Within PBEsol, zinc-blende SiGe [F-43m] (-3.6% uniaxial strain along [001]) is found to have a computed energy band gap of 0.00 eV. In experiments on Si0.5Ge0.5 (alloy, amorphous), the optical gap is 1.45 eV (film, hydrogenated a-Si,Ge:H, about 50 at.% Ge, glow discharge, Tauc plot).